r²SCAN gives rhombohedral RaSrBr4 [R-3m, rhombohedral] (+3% biaxial strain in (0001), no Poisson relaxation) an ε(0) of 11.1.

r²SCAN predicts that MgCN2 [Pnma] (at 6 GPa) (remark: without LO-TO splitting) has a maximum zone-center phonon frequency (no LO-TO splitting) of 2207 cm⁻¹.